Calculated properties

amorphous In2O3 capped with amorphous HfO2, added F atom (bonded to 1 In at 2.21 Å and 2 Hf at 2.28 to 2.35 Å; 2.3 Å into the amorphous HfO2 from the interface) at an O vacancy with added F (charge +1; 2.3 Å into the amorphous HfO2 from the interface) in a stack by r2SCAN ΔSCF on HSE06 geometries (remark: atoms' shifts narrowly missed their lab check; one small model of the interface) -> F 1s core level to amorphous In2O3 VBM energy separation (calibrated to one measured peak) 683.45 eV
bare GaN(10-10), F atom (bonded to Ga of the surface; F-surface Ga 1.78 Å) of reacted SF6 (split into F3S (on N), F (on N) and 2 × F (on Ga)), coverage 1.01 per nm² by PBEsol ΔSCF on r2SCAN+rVV10 geometries (remark: its lab check passed, but had no case like this; other products may be lower) -> BE(F 1s) relative to E_vac of the surface prior to adsorption (single-line experimental calibration) 688.73 eV
am-Al2O3 with a surface OH concentration of 7.2 per nm², F atom (in a molecule with no bond to the surface; bonded to C; F-C 1.35 Å; one of 2 alike) of intact adsorbed hexafluorobutadiene, surface concentration Γ = 0.90 nm⁻² by HSE06 ΔSCF on r2SCAN+rVV10 geometries (remark: its lab check passed, but had no case like this; one small patch, and a learned potential made the glass; the surface is metastable, as it has a lower form) -> BE(F 1s) relative to E_vac of the surface prior to adsorption (single-line experimental calibration) 692.52 eV
bare Al(111), F atom (bonded to C; F-C 1.34 Å; one of 2 alike) of intact adsorbed hexafluorobutadiene, coverage 0.91 per nm² by PBEsol ΔSCF on r2SCAN+rVV10 geometries (remark: its lab check passed, but had no case like this; at best metastable, as a reacted form is lower) -> F 1s binding energy (referenced to the Fermi level, calibrated to one measured line) 686.89 eV
slab of orthorhombic Hf0.5Zr0.5O2 between the (001) faces of two tungsten electrodes, with a further 6.0 O atoms per square nanometre, added F atom (bonded to 2 Zr at 2.05 to 2.13 Å with an angle of 133°; 2.4 Å into the orthorhombic Hf0.5Zr0.5O2 from the electrode's outer plane that the polarization points towards) at F on O's site (2.4 Å into the orthorhombic Hf0.5Zr0.5O2 from the electrode's outer plane that the polarization points towards) in a stack by LAK ΔSCF on r2SCAN geometries (remark: atoms' shifts narrowly missed their lab check; one small model of the interface; the stack has a lower, rebuilt form; the oxide's binding energies are probably too high) -> F 1s BE (vs. EF, calibrated to one measured line) 685.72 eV
bare GaAs(110), F atom (in F5W; bonded to W; F-W 1.89 Å; one of 4 alike) of the adsorbed product of the step WF6 → WF5* + F*, coverage 0.74 per nm² by PBEsol ΔSCF on r2SCAN+rVV10 geometries (remark: its lab check passed, but had no case like this; the product may have lower forms; less sure, as electrons probably drifted into a level that the hole pulls down) -> BE(F 1s) relative to E_vac of the surface prior to adsorption (single-line experimental calibration) 690.05 eV
monoclinic ZrO2(010) sandwiched between TiN(001) electrodes with an excess of 5.5 O atoms/nm², added F atom (bonded to 5 Ti at 2.12 to 2.54 Å; 2.4 Å into the electrode from the electrode's outer plane) at interstitial F (2.4 Å into the electrode from the electrode's outer plane) in a stack by PBEsol ΔSCF on r2SCAN geometries (remark: atoms' shifts narrowly missed their lab check; one small model of the interface; includes a wider rearrangement of the stack; atoms move off their sites) -> F 1s BE (vs. EF, calibrated to one measured line) 685.72 eV
F/AlN(0001) at θ = 0.75 F per surface Al, surface F atom (bonded to Al; level with the adsorbate-free surface's top heavy atom; F-Al 1.66 Å; one of 2 alike) beside reacted SiMe3Cl (split into C3H9Si (on F) and Cl (on Al)), surface concentration Γ = 1.00 nm⁻² by PBEsol ΔSCF on r2SCAN+rVV10 geometries (remark: its lab check passed, but had no case like this; the slab has an unscreened polarization field; the slab's own field lowers the top's lines by roughly 0.55 eV against the substrate's; other products may be lower) -> BE(F 1s) relative to E_vac of the surface prior to adsorption (single-line experimental calibration) 690.30 eV
pristine β-Ga2O3(010), F atom (bonded to Mo; F-Mo 1.86 Å) of intact adsorbed MoF6, surface concentration Γ = 0.73 nm⁻² by HSE06 ΔSCF on r2SCAN+rVV10 geometries (remark: its lab check passed, but had no case like this; the surface is metastable, as it has a lower form; partly dissociated, with a bond stretched by over 18%; at best metastable, as a reacted form is lower; a bond of the surface opens; less sure, as electrons probably drifted into a level that the hole pulls down) -> BE(F 1s) relative to E_vac of the surface prior to adsorption (single-line experimental calibration) 689.94 eV
Si(100)-(2×1), with one F on each dimer atom, surface F atom (bonded to Si of the adsorbate; level with the adsorbate-free surface's top heavy atom) beside reacted SiH2I2 (split into FH2ISi (with F from the slab, with no bond to the surface) and I (on Si)), coverage 0.85 per nm² by r2SCAN ΔSCF on r2SCAN+rVV10 geometries (remark: its lab check passed, but had no case like this; other products may be lower) -> BE(F 1s) relative to E_vac of the surface prior to adsorption (single-line experimental calibration) 692.07 eV
NH-terminated TiN(111) (1 ML of NH on the sites of the next N layer), F atom (bonded to Ti of the surface) of adsorbed atomic F, surface concentration Γ = 1.08 nm⁻² by RPBE ΔSCF on r2SCAN+rVV10 geometries (remark: its lab check passed, but had no case like this; an idealized termination; a bond of the surface opens; the hole is probably overscreened in this small cell) -> F 1s binding energy (referenced to the Fermi level, calibrated to one measured line) 685.53 eV
single-layer MoS2 with an amorphous SiO2 overlayer, added F atom (bonded to 1 H at 1.02 Å; 0.9 Å into the amorphous SiO2 from the interface) at an S vacancy with added 2 F (charge 0; 0.8 Å into the monolayer MoS2 from the interface) in a stack by r2SCAN ΔSCF on HSE06+D3(BJ) geometries (remark: atoms' shifts narrowly missed their lab check; one small model of the interface) -> F 1s binding energy referenced to the valence band maximum of monolayer MoS2, single-line calibrated 682.14 eV